vdW-DF3-opt2 run on VCr in Pm-3m finished: density of states within about 0.4 eV of the Fermi energy = 1.037 states/eV per atom, ΔH_mix from the Im-3m end members V and Cr = -82.21 meV/atom